First-principles data

Within HSE06, Cd₈SeTe₇(100) (F-43m) (terminated by half a layer of Cd over Te₃Se, from the bulk band edges) is found to have an ionization potential (IP) of 5.55 eV.